Formula; Space group; Case; Method; Result
RhTeS2; C2/m; (001) plane strained biaxially by +0.8%; HSE06 hybrid DFT; lowest optical phonon at the zone centre (negative if imaginary) 20.41 cm⁻¹
GaB2NP2; P3m1; -; PET-MAD-S 1.6 (machine-learned potential); lowest optical phonon at the zone centre (negative if imaginary) 143.1 cm⁻¹
Zn2Cd3SSe4; Imm2; -; r2SCAN meta-GGA; lowest optical phonon at the zone centre (negative if imaginary) 37.47 cm⁻¹
LiO; P4_2/mnm; uniaxially strained by -0.8% along [100]; BLYP; lowest optical phonon at the zone centre (negative if imaginary) 136.6 cm⁻¹
Ba2SrCaAu; P4/mmm; -; GGA-PBEsol; "lowest optical phonon at the zone centre (negative if imaginary) 36.40 cm⁻¹; resistivity from phonons at 300 K (in the basal plane) 39.10 μΩ cm; resistivity from phonons at 300 K (along c) 39.27 μΩ cm; electron-phonon coupling constant λ 0.197; electrons' mean free path at 300 K 10.08 nm"
Na3ScP2O8; C2/m; -; SevenNet-0+D3(BJ) (machine-learned potential); lowest optical phonon at the zone centre (negative if imaginary) 43.24 cm⁻¹
TiTaSi; P4/nmm; -; GGA-PBEsol; lowest optical phonon at the zone centre (negative if imaginary) 134.6 cm⁻¹
CuHg2InSe4; I-4; -; SevenNet-l3i5 (machine-learned potential); lowest optical phonon at the zone centre (negative if imaginary) 31.77 cm⁻¹
LaCu2Si; R-3m; -; MACE-MPA-0 (machine-learned potential); lowest optical phonon at the zone centre (negative if imaginary) 77.05 cm⁻¹
Ge5C3; Cm; (001) plane strained biaxially by +2%; GGA-PBEsol; lowest optical phonon at the zone centre (negative if imaginary) 75.47 cm⁻¹
La2AgAuIn2Ga4; C2; -1.6% biaxial strain in the (001) plane; GGA-PBEsol; lowest optical phonon at the zone centre (negative if imaginary) 45.51 cm⁻¹
Au3Cu; Pm-3m; -; EAM (force field); lowest optical phonon at the zone centre (negative if imaginary) 83.38 cm⁻¹
ordered Hf0.5Ti0.5Mo; Fm-3m; -; SevenNet-0 (machine-learned potential); lowest optical phonon at the zone centre (negative if imaginary) -29.42 cm⁻¹
ordered Mg0.5Hg0.5S; R3m; -; PET-OMAD-S (machine-learned potential); "lowest optical phonon at the zone centre (negative if imaginary) 42.77 cm⁻¹; mean lattice thermal conductivity at 300 K 2.759 W/(m K); lattice thermal conductivity across the c axis at 300 K 3.456 W/(m K); lattice thermal conductivity along the c axis at 300 K 1.365 W/(m K); mean lattice thermal conductivity at 300 K with a single isotope of each element 2.793 W/(m K)"
MoRhNi; P6_3/mmc; -; PET-OMat-S (machine-learned potential); lowest optical phonon at the zone centre (negative if imaginary) -33.06 cm⁻¹
MgTiRuIr; F-43m; -; DFT-LDA; lowest optical phonon at the zone centre (negative if imaginary) 165.5 cm⁻¹